DFT results

RPBE run on Zn4GeSiO8 in I-4 finished: calculated smallest direct gap = 2.455 eV
DFT-PBE run on Ag3NbS4 in P-43m finished: elastic constant C44 = 7.68 GPa, Poisson's ratio (Hill average) = 0.277, longitudinal speed of sound in a polycrystal = 3.089 km/s, transverse speed of sound in a polycrystal = 1.716 km/s, elastic Debye temperature = 186.0 K
HSE06@PBE run on ordered AlP0.25As0.5Sb0.25 in Pm finished: calculated band gap = 1.57 eV
r2SCAN+rVV10 run on BiO3Ru in R-3 finished: largest spin moment on one atom = 0.680 μB
DFT-PBE run on CuGaSSe in Cc finished: volume = 21.1 Å³/atom
DFT-PBEsol run on N8Si3Zr3 in R3 finished: density = 4.788 g/cm³, mean distance to the nearest neighbour = 1.811 Å, lattice constant a = 9.181 Å, lattice constant c = 6.699 Å
PET-OMat-S (machine-learned potential) run on BeZnSeTe in P3m1 finished: energy of formation = -0.56 eV/atom
DFT-PBE run on BMnV in Fmmm, at the lattice parameters of NbMnB finished: net moment = 0.32 μB/atom
DFT-PBEsol run on ordered Sc0.25Ga0.25Al0.5N in Pm, (010) biaxial strain, ε = +3% finished: static permittivity = 11.2
DFT-PBEsol run on ordered Sn0.5Si0.5O2 in Cmmm (remark: without LO-TO splitting) finished: top optical phonon = 826 cm-1
DFT-PBEsol run on NaS2Sb in R-3m finished: bulk modulus = 47 GPa
DFT-PBE run on Sr2Cu3InO7 in Pmmm, at 2 GPa finished: volume = 12.5 Å³/atom